| Crystal | Symmetry | System | Functional | Remark | Result |
|---|---|---|---|---|---|
| AlN (aluminum nitride) | - | (Mg_Al + V_Al) complex, net spin 2 μB at charge 0 and 3 μB at charge -1 | HSE06 | the spin is unsure; may be a broken-symmetry spin state; such values missed their lab check | energy released on relaxing charge state 0 from the equilibrium geometry of charge state -1 to its own 0.46 eV; Huang–Rhys factor in charge state 0, starting from the geometry of charge state -1 7.0; effective phonon energy ħΩ in charge state 0, along the 0/-1 configuration coordinate 51 meV; energy released on relaxing charge state -1 from the equilibrium geometry of charge state 0 to its own 0.45 eV; Huang–Rhys factor in charge state -1, starting from the geometry of charge state 0 6.9; effective phonon energy ħΩ in charge state -1, along the 0/-1 configuration coordinate 50 meV |
| monoclinic InGaZnO4 (IGZO) | P2/m | (Sn_Ga + V_Zn) complex, with its cations ordered, net spin 1 μB at charge +2 and 0 μB at charge +1 | HISS | one charge is never the lowest (negative U); such values missed their lab check | energy released on relaxing charge state +2 from the equilibrium geometry of charge state +1 to its own 1.57 eV; Huang–Rhys factor in charge state +2, starting from the geometry of charge state +1 43; effective phonon energy ħΩ in charge state +2, along the +2/+1 configuration coordinate 34 meV; energy released on relaxing charge state +1 from the equilibrium geometry of charge state +2 to its own 1.72 eV; Huang–Rhys factor in charge state +1, starting from the geometry of charge state +2 44; effective phonon energy ħΩ in charge state +1, along the +2/+1 configuration coordinate 37 meV |
| monoclinic hafnium oxide | - | (Al_Hf + V_O) complex, on the O site with 4 Hf neighbours at a mean 2.20 Å, net spin 1 μB at charge 0 and 0 μB at charge -1, in a metastable form at charge 0 | DD-r²SCAN | such values missed their lab check | energy released on relaxing charge state 0 from the equilibrium geometry of charge state -1 to its own 1.03 eV; Huang–Rhys factor in charge state 0, starting from the geometry of charge state -1 30; effective phonon energy ħΩ in charge state 0, along the 0/-1 configuration coordinate 28 meV; energy released on relaxing charge state -1 from the equilibrium geometry of charge state 0 to its own 1.02 eV; Huang–Rhys factor in charge state -1, starting from the geometry of charge state 0 29; effective phonon energy ħΩ in charge state -1, along the 0/-1 configuration coordinate 29 meV |
| ZnO (zinc oxide) | - | (S_O + V_O) complex, net spin 1 μB at charge +1 and 0 μB at charge 0 | r²SCAN | one charge is never the lowest (negative U); such values missed their lab check | energy released on relaxing charge state +1 from the equilibrium geometry of charge state 0 to its own 0.75 eV; Huang–Rhys factor in charge state +1, starting from the geometry of charge state 0 46; effective phonon energy ħΩ in charge state +1, along the +1/0 configuration coordinate 12 meV; energy released on relaxing charge state 0 from the equilibrium geometry of charge state +1 to its own 0.92 eV; Huang–Rhys factor in charge state 0, starting from the geometry of charge state +1 42; effective phonon energy ħΩ in charge state 0, along the +1/0 configuration coordinate 18 meV |
| wurtzite GaN | P63mc | Si on Ga's site next to interstitial H, net spin 1 μB at charge +1 and 0 μB at charge 0 | HISS | one charge is never the lowest (negative U); the pair isn't bound at some charges; such values missed their lab check | energy released on relaxing charge state +1 from the equilibrium geometry of charge state 0 to its own 1.28 eV; Huang–Rhys factor in charge state +1, starting from the geometry of charge state 0 24; effective phonon energy ħΩ in charge state +1, along the +1/0 configuration coordinate 51 meV; energy released on relaxing charge state 0 from the equilibrium geometry of charge state +1 to its own 1.47 eV; Huang–Rhys factor in charge state 0, starting from the geometry of charge state +1 21; effective phonon energy ħΩ in charge state 0, along the +1/0 configuration coordinate 67 meV |
| 3C-SiC | F-43m | Ag on Si's site, net spin 3 μB at charge 0 and 2 μB at charge -1 | r²SCAN | the spin is unsure; such values missed their lab check | energy released on relaxing charge state 0 from the equilibrium geometry of charge state -1 to its own 0.23 eV; Huang–Rhys factor in charge state 0, starting from the geometry of charge state -1 3.6; effective phonon energy ħΩ in charge state 0, along the 0/-1 configuration coordinate 51 meV; energy released on relaxing charge state -1 from the equilibrium geometry of charge state 0 to its own 0.22 eV; Huang–Rhys factor in charge state -1, starting from the geometry of charge state 0 3.4; effective phonon energy ħΩ in charge state -1, along the 0/-1 configuration coordinate 53 meV |
| anatase titanium dioxide | I41/amd | Ni_Ti, net spin 1 μB at charge -1 and 2 μB at charge -2 | HISS | a lower electronic state was found; such values missed their lab check | energy released on relaxing charge state -1 from the equilibrium geometry of charge state -2 to its own 1.38 eV; Huang–Rhys factor in charge state -1, starting from the geometry of charge state -2 22; effective phonon energy ħΩ in charge state -1, along the -1/-2 configuration coordinate 58 meV; energy released on relaxing charge state -2 from the equilibrium geometry of charge state -1 to its own 1.38 eV; Huang–Rhys factor in charge state -2, starting from the geometry of charge state -1 28; effective phonon energy ħΩ in charge state -2, along the -1/-2 configuration coordinate 44 meV |
| Si (silicon) | - | (Pt_Si + S_Si) complex, net spin 1 μB at charge +1 and 2 μB at charge 0 | HSE06 | the spin is unsure; such values missed their lab check | energy released on relaxing charge state +1 from the equilibrium geometry of charge state 0 to its own 0.12 eV; Huang–Rhys factor in charge state +1, starting from the geometry of charge state 0 5.7; effective phonon energy ħΩ in charge state +1, along the +1/0 configuration coordinate 22 meV; energy released on relaxing charge state 0 from the equilibrium geometry of charge state +1 to its own 0.12 eV; Huang–Rhys factor in charge state 0, starting from the geometry of charge state +1 5.6; effective phonon energy ħΩ in charge state 0, along the +1/0 configuration coordinate 21 meV |
| rutile tin dioxide | P42/mnm | substitutional vanadium on the tin site, net spin 0 μB at charge +1 and 1 μB at charge 0 | HISS | such values missed their lab check | energy released on relaxing charge state +1 from the equilibrium geometry of charge state 0 to its own 1.00 eV; Huang–Rhys factor in charge state +1, starting from the geometry of charge state 0 27; effective phonon energy ħΩ in charge state +1, along the +1/0 configuration coordinate 31 meV; energy released on relaxing charge state 0 from the equilibrium geometry of charge state +1 to its own 1.43 eV; Huang–Rhys factor in charge state 0, starting from the geometry of charge state +1 42; effective phonon energy ħΩ in charge state 0, along the +1/0 configuration coordinate 29 meV |
| corundum (alumina) | - | (Y_Al + V_O) complex, net spin 1 μB at charge +1 and 0 μB at charge 0 | DD-r²SCAN | such values missed their lab check | energy released on relaxing charge state +1 from the equilibrium geometry of charge state 0 to its own 1.51 eV; Huang–Rhys factor in charge state +1, starting from the geometry of charge state 0 22; effective phonon energy ħΩ in charge state +1, along the +1/0 configuration coordinate 60 meV; energy released on relaxing charge state 0 from the equilibrium geometry of charge state +1 to its own 1.47 eV; Huang–Rhys factor in charge state 0, starting from the geometry of charge state +1 21; effective phonon energy ħΩ in charge state 0, along the +1/0 configuration coordinate 61 meV |